We ran WC on ordered AlP<sub>0.5</sub>As<sub>0.5</sub>(11-20) [R3m] (3.9 Å film) (remark: doubtful: it includes the strain energy of another functional's geometry) and found that its surface energy is 0.7 J/m².
When tetragonal strontium hafnium oxide(100) (5.7 Å film) is calculated with DFT-PBEsol, the mean distance to the nearest neighbour is 2.081 Å, the distance between the film's outermost nuclei is 4.689 Å and the shortest distance between two atoms is 1.920 Å.
We ran DFT-PBE on the (100) surface of W3Ge2Si4 [C2/m] (12.0 Å film) and found that its work function is 4.5 eV.
We ran r2SCAN+D3(BJ) on MoWS6 [P4cc] and found that its mean electron mass is 0.40 electron masses.